formula & case & theory & Wiberg bond order from cerium to the ligand's sulfuryl O & min. Ce–O(aqua) Wiberg bond order (WBO) & Ce–H₂O Wiberg bond order (highest value) \\
\hline
aqueous-phase [Ce(HSO4)(H2O)8]3+ & tricapped trigonal prismatic, singlet, ligand bound by 1 sulfuryl O, protonated at sulfuryl O; ligand, in any protonation state: sulfate & ωB97M-V/SMD//B3LYP-D4 with no outer waters & 0.66 & 0.34 & 0.49 \\